DFT results

Task: estimate the DFT (PBEsol) result for Zn₄Y₃LaCa₄ [#8] (remark: doubtful: it relaxed to a cell whose proportions differ from the given one's by over 8%).
Answer: theoretical band gap 0.00 eV

Q: What does DFT-LDA give for Ir₅Fe [#65] (uniaxially strained by +1.2% along [100])?
A: The theoretical band gap is 0.00 eV.

Q: What does HSE06 hybrid DFT give for ZnMgRb₂STe₂ [#8] (lattice fixed to that of K₂MgZnSTe₂)?
A: The theoretical band gap is 3.16 eV.

Q: What does BLYP give for WHf₃O₈ [#71]?
A: The theoretical band gap is 0.00 eV.

Task: estimate the r2SCAN+rVV10 result for Y4ZrAl5 [P4/mmm].
Answer: theoretical band gap 0.00 eV

Q: What does TM give for HgGaI [P3m1] (remark: doubtful: the gap is so narrow that the bands may be crossed or inverted)?
A: The theoretical band gap is 0.14 eV.

Task: estimate the rVV10 result for Sn₃Pb₃Se₂Te₄ [#12] (+3% (010) biaxial strain) (remark: doubtful: the gap is so narrow that the bands may be crossed or inverted).
Answer: theoretical band gap 0.10 eV

Q: What does HSE06 hybrid DFT give for CrW₂Se₄Te₂ [#156] (uniaxially strained by -3.6% along [0001]) (remark: not the ground state; doubtful)?
A: The theoretical band gap is 1.17 eV.

Task: estimate the r2SCAN meta-GGA result for TiGeTe₄ [#18].
Answer: theoretical band gap 0.00 eV

Q: What does revTPSS give for Pt₃Ti [#139]?
A: The theoretical band gap is 0.00 eV.

Task: estimate the DFT-LDA result for Y4AsTe3 [Cmmm].
Answer: theoretical band gap 0.00 eV

Q: What does HSE06 hybrid DFT give for VIr5 [Cmmm]?
A: The theoretical band gap is 0.00 eV.

Task: estimate the DFT-LDA result for WSTe [R3m].
Answer: theoretical band gap 0.59 eV

Task: estimate the HSE06 hybrid DFT result for AgNi₃Co₂ [#123] (-0.75% (001) biaxial strain).
Answer: theoretical band gap 0.00 eV

Q: What does HSE06 hybrid DFT give for Sn₂Co₂Si [#164]?
A: The theoretical band gap is 0.00 eV.

Task: estimate the optB86b-vdW result for NbIr [Cmmm].
Answer: theoretical band gap 0.00 eV
Experiment gives NbIr (phase not stated) a band gap of 0 eV (a metal, no gap).

Q: What does HSE06 hybrid DFT give for GaB₂N₂As [#156]?
A: The theoretical band gap is 0.00 eV.

Q: What does DFT (PBEsol) give for LiCs₂Sb [#216]?
A: The theoretical band gap is 1.08 eV.

Task: estimate the PBEsol0 result for AlAgGeSe₄ [#82].
Answer: theoretical band gap 2.97 eV
Experimentally, AlAgGeSe4 (phase not stated) has an optical gap of 2.02 eV (298 K).

Task: estimate the HISS result for K2Li2SnTe4 [Fmm2] (+1.2% biaxial strain in the (001) plane).
Answer: theoretical band gap 2.04 eV

Q: What does AM05 give for InMgRbCl₆ [#149]?
A: The theoretical band gap is 3.84 eV.

Task: estimate the r2SCAN meta-GGA result for YAP (AlYO₃) (uniaxially strained by +1.2% along [100]).
Answer: theoretical band gap 6.25 eV

Task: estimate the DFT (PBEsol) result for AlNiCo₂Ti₂ [#10].
Answer: theoretical band gap 0.00 eV

Q: What does evGW@r2SCAN give for SrSb₂SnO₆ [#146] (+4.5% axial strain along [0001] at fixed cross-section)?
A: The theoretical band gap is 5.45 eV.